Task: estimate the r²SCAN+rVV10 result for interstitial W in stibnite Sb2S3 [Pnma] (remark: this charge state isn't settled).
Answer: net atomic charge of W from Bader analysis, defect charge state +6 1.77 e, net atomic charge of W from Bader analysis, defect charge state +5 1.70 e, net atomic charge of W from Bader analysis, defect charge state +3 1.39 e, net atomic charge of W from Bader analysis, defect charge state 0 1.26 e, net atomic charge of W from Bader analysis, defect charge state -1 1.19 e and net atomic charge of W from Bader analysis, defect charge state -4 0.94 e

Task: estimate the harmonic transition-state theory on RPBE//rev-vdW-DF2 result for the reaction Rh(acac)3* → Rh(CH3C(O)CHC(CH2)O)(acac)2* + H* on Rh(211) precovered with 1.1 acac per nm² (1.78 nm² cell, acac: acetylacetonate) (remark: the barrier may be too high, as the path starts above the reactants' lowest state; may be too fast, as any rise to the separated fragments isn't counted; the reactant is unbound in this method, so this means little).
Answer: log10 kf(200 °C) in s⁻¹ -8.3, log10 kf(300 °C) in s⁻¹ -4.8 and log10 kf(400 °C) in s⁻¹ -2.4